Task: estimate the r2SCAN+rVV10 result for the reaction O-H* + Ru(PhEt)(Et-chd) → O-Ru(PhEt)(Et-chd·H)* (Ru(PhEt)(Et-chd) = (1-ethyl-1,4-cyclohexadiene)(ethylbenzene)ruthenium) on TiN(111) + 1 ML O (next-layer N sites) + 1/3 ML H (on O) (0.93 nm² supercell).
Answer: partial charge of the reacting O atom at the transition state from Bader analysis -1.24 e, partial charge of the reacting H atom at the transition state from Bader analysis 0.06 e, partial charge of the reacting Ru atom at the transition state from Bader analysis 0.62 e and partial charge of the reacting C atom at the transition state from Bader analysis -0.10 e

Task: estimate the r2SCAN+rVV10 result for the reaction O-[C10H23Si]* + HfCp(NMe2)3 → O-Hf(C5H5)(NMe2)2* + [C10H23Si]NMe2 (HfCp(NMe2)3 = (cyclopentadienyl)tris(dimethylamido)hafnium) at a full inhibitor layer of (dimethylamino)dimethyl(octyl)silane (bound by SiMe2(nOct)(NMe2) + H* → SiC10H23* + C2H7N; 2.8 per nm²) on amorphous SiO₂ with 4.1 OH per 100 Å² of surface (1.45 nm² supercell) (remark: an unconfirmed saddle; one patch of a glass that a learned potential made; the slab has a lower form).
Answer: partial charge of the reacting O atom at the transition state from Bader analysis -1.60 e, partial charge of the reacting Si atom at the transition state from Bader analysis 2.97 e, partial charge of the reacting Hf atom at the transition state from Bader analysis 2.40 e and partial charge of the reacting N atom at the transition state from Bader analysis -1.44 e